First-principles data

With r²SCAN, we obtain for TiNiCuAl (space group F-43m) (-0.5% (001) biaxial strain) a volume of 13 Å^3/atom.